Calculated properties

Task: estimate the r²SCAN result for MnPdSb6 in C2/m.
Answer: bulk modulus B 51 GPa

Q: What does r²SCAN give for ScRuAl in Cmcm?
A: The bulk modulus B is 140 GPa.

Task: estimate the r²SCAN result for VCrCuS4 in Imma.
Answer: bulk modulus B 99 GPa

Q: What does r²SCAN give for Ir3Ta2B5 in Imm2?
A: The bulk modulus B is 304 GPa.

Task: estimate the PBEsol result for AlTi4 in Imma.
Answer: bulk modulus B 118 GPa

Task: estimate the r²SCAN result for Ag2BaS2 in P-3m1.
Answer: bulk modulus B 56 GPa

Q: What does r²SCAN give for VMg2N3 in Cmc21?
A: The bulk modulus B is 136 GPa.

Q: What does r2SCAN+U give for spinel zinc ferrite in Fd-3m?
A: The bulk modulus B is 184 GPa.
In the lab, it shows a bulk modulus of 178 GPa (franklinite, isothermal, third-order Birch-Murnaghan, K' = 4.6).